DFT results

HgPbF6 (R-3) / r2SCAN / calculated electronic band gap 1.9 eV
Sr2ScRuO6 (Fm-3m) / HSE06 (remark: not the ground state) / calculated electronic band gap 1.8 eV
YHOSe (P21/m), -4.5% biaxial strain in the (001) plane / HSE06 / calculated electronic band gap 2.7 eV
Sc2GeO (P63/mmc) / HSE06 / calculated electronic band gap 0.0 eV
AcCuF6 (C2/m), at 5 GPa / SCAN+rVV10 / calculated electronic band gap 2.2 eV
marcasite-type FeSe2 (Pnnm), at 8 GPa / HSE06 (remark: doubtful: the k-points may have missed a band edge, or a crossing of bands) / calculated electronic band gap 1.6 eV; vs experiment: FeSe2 (orthorhombic, Pnnm) at ambient pressure: band gap 1.0 eV
ordered SnS0.2Se0.4Te0.4 (R3m), on the lattice of Ge5SSe2Te2 / LAK / calculated electronic band gap 0.0 eV
Ba2Zn4Al2SiGe (Amm2), -2.25% uniaxial strain along [001] / HSE06 / calculated electronic band gap 0.0 eV